- triclinic TiZrTe3 [P-1], point defect Br_Te (4-fold site), substitution level 1/18: HISS density of states within about 0.4 eV of the Fermi level 0.370 states/eV per atom
- tetragonal Al4InZn3Sr2 [P-4m2]: WC density of states within about 0.4 eV of the Fermi level 0.323 states/eV per atom
- tetragonal PtNb2Ti [P42/mmc], point defect Fe_Pt, substitution level 1/8: SOGGA density of states within about 0.4 eV of the Fermi level 0.843 states/eV per atom
- cubic ordered Hf0.5Zr0.5Zn2 [F-43m], point defect V_Zr⁰, 24-atom simulation cell: r²SCAN density of states within about 0.4 eV of the Fermi level 0.718 states/eV per atom